{"formula": "tetragonal Zr4TiIn3", "sg": "I4/mmm", "xc": "DFT (PBEsol)", "E_form [eV per atom]": -0.31}
{"formula": "orthorhombic LaYPt4Ni6", "sg": "Immm", "xc": "HSE06 hybrid DFT", "remark": "doubtful: this method may have relaxed the cell to another structure than the given one", "YPt2Ni3–LaPt2Ni3 mixing energy (P6/mmm endmembers as reference) [meV/atom]": 2.340}
{"formula": "(110)-oriented half-Heusler VRuSb surface", "case": "film thickness 10.6 Å", "xc": "HISS", "conduction band minimum below the vacuum level [eV]": 4.02}
{"formula": "monoclinic In5GaAs3Sb3", "sg": "Cm", "case": "neutral native Ga interstitial, 36-atom host supercell, chemical potentials taken from the elemental phases", "xc": "DFT (PBEsol)", "remark": "doubtful", "E_f [eV]": 0.88}
{"formula": "LaRhSb2", "case": "film, in (100) orientation,, roughly 13 angstroms thick, using the ordered phase's crystallographic axes, outermost lanthanum atoms replaced by cerium", "xc": "DFT (PBEsol)", "density of states within about 0.2 eV of the Fermi energy [states/eV per atom]": 1.163, "spin polarization near the Fermi level [%]": 38.76, "max. atomic spin moment ms [μB]": 0.592}
{"formula": "Co2PtCu12Al", "sg": "C2/m", "case": "neutral Al-on-Co antisite, 32-atom cell", "xc": "DFT (PBEsol)", "density of states within about 0.4 eV of the Fermi energy [states/eV per atom]": 0.558, "spin polarization near the Fermi level [%]": -39.43, "M_tot per cell [μB]": 4.194, "max. atomic spin moment ms [μB]": 1.430}
{"formula": "CuInSi2O6", "sg": "R3", "case": "Ag substituting for Cu, 1 in 4", "xc": "r2SCAN meta-GGA", "ΔE_sub [eV]": 0.74}
{"formula": "tetragonal iridium", "sg": "I4/mmm", "case": "Nb at a substitutional site, on 1 of 36 sublattice sites", "xc": "r2SCAN meta-GGA", "lattice parameter a [Å]": 2.724, "c-axis length [Å]": 3.849, "mean distance between the dopant and its 12 nearest neighbours [Å]": 2.726, "volumetric strain based on volume per atom [%]": 0.547}